Computed values

Compound, Space group, System, Theory, Result, measured
lithium cobalt arsenate (LiCoAsO4), Cmcm, -, r2SCAN+U, volume 10.6 Å³ per atom, -
Mn2ClF3, Imm2, -, r2SCAN+U, density 3.59 g/cm³; energy above competing phases 100 meV/atom, -
nickel (Ni), -, -, PBE, net moment 0.64 μB per atom, "saturation moment per atom 0.605 μB (0 K, absolute saturation)"
NaCaFe4P4, P4/mmm, no spin, r2SCAN+rVV10, volume 13.8 Å³ per atom, -
Ru2OsIr3Zn2, P-6m2, -, PBE, energy of formation -0.10 eV per atom, -
MgMnS2, P222_1, -, r2SCAN, net moment 0.00 μB per atom, -
RbF·2H2O, I4/mcm, -, r2SCAN+rVV10, density 2.79 g/cm³; energy above competing phases 12 meV/atom; cohesive energy 3.63 eV/atom, -
Cs3BiSe3, P213, -, r2SCAN+rVV10, density 4.79 g/cm³; energy above competing phases -57 meV/atom; cohesive energy 3.01 eV/atom, -
Na2Ga2As2O, P-6m2, -, r2SCAN, theoretical band gap 1.24 eV, -
CsSn2Cl5, I4/mcm, -, r2SCAN+rVV10, density 3.79 g/cm³; energy above competing phases -12 meV/atom; cohesive energy 3.33 eV/atom, -
Tl2PbTe2, Cm, -, r2SCAN+rVV10, energy of formation -0.37 eV per atom, -
CsAgF2, P4/mmm, -, r2SCAN, bulk modulus 24 GPa, -